DFT results

MoWN2 (Pmm2, no. 25), +3% biaxial strain parallel to (001); PBE; atomic volume 11 Å3/atom
NiCo2Fe (C2/m, no. 12); PBEsol; atomic volume 11 Å3/atom